Q: What does GGA-PBEsol give for InBPSb (space group R3m, #160) (uniaxial [0001] strain of -0.5%)?
A: The volume per atom is 21.4 A^3/atom.

Q: What does HSE06 give for ordered AlSb0.5As0.5 (space group P4/mmm, #123) (uniaxial [110] strain of -1.2%)?
A: The volume per atom is 20.7 A^3/atom.

Task: estimate the GGA-PBEsol result for In2ZnGeN4 (space group I-42m, #121).
Answer: volume per atom 13.3 A^3/atom

Task: estimate the r²SCAN result for GaAlPt4Fe4 (space group P2/m, #10).
Answer: volume per atom 13.9 A^3/atom

Q: What does GGA-PBEsol give for Ti5Mo (space group Cmmm)?
A: The volume per atom is 16.3 A^3/atom.

Q: What does HSE06 give for NbMoSi (space group P-62m)?
A: The volume per atom is 15.2 A^3/atom.

Task: estimate the SCAN+rVV10 result for In3AlP3As (space group Amm2).
Answer: volume per atom 24.7 A^3/atom

Task: estimate the GGA-PBEsol result for Cs2SrMnI4Br2 (space group I4/mmm).
Answer: volume per atom 40.4 A^3/atom

Task: estimate the PET-MAD-S 1.6 (machine-learned potential) result for Hf2PbC (space group P63/mmc) (+0.75% biaxial strain in the (0001) plane).
Answer: volume per atom 18.1 A^3/atom

Q: What does GGA-PBEsol give for Sn3ScC3N (space group Pm, #6)?
A: The volume per atom is 15.6 A^3/atom.

Task: estimate the LDA result for Sr2CaPbTe4 (space group P2/m) (+0.5% uniaxial strain along [001]).
Answer: volume per atom 33.4 A^3/atom

Task: estimate the BEEF-vdW result for Au4Ge4Bi3Sb (space group P3m1).
Answer: volume per atom 24.6 A^3/atom